Calculated properties

When thermal ALD of Mo on Mo(321) using MoCl5 and SiH4 (doses: 10 Pa for 2 s then 100 Pa for 10 s, with 5 s purges) is calculated with a mean-field microkinetic model on rev-vdW-DF2 (worse than guessing on published processes) (remark: this model missed its lab check; every site acts as a step edge in the model; some by-products' volatility is assumed; by-products leave only because the model's crowding weakens their binding; self-limited growth), the net Mo atom uptake per ALD cycle at 200 °C is 0.24 atoms/nm², the net Mo atom uptake per ALD cycle at 300 °C is 4.2 atoms/nm² and the net Mo atom uptake per ALD cycle at 400 °C is 5.7 atoms/nm².